DFT results

r²SCAN gives W<sub>7</sub>Ni [Im-3m] a volume per atom of 15 Å^3/atom.